PCl3 adsorbed on bare monoclinic HfO2(-111), coverage 0.76 per nm², intact by r²SCAN+rVV10 (remark: at best metastable, as a reacted form is lower in r2SCAN+rVV10) -> d_min(Cl_ads-Hf_surf) 2.65 Å, d_min(P_ads-O_surf) 1.70 Å, largest P-Cl bond length change upon adsorption 0.242 Å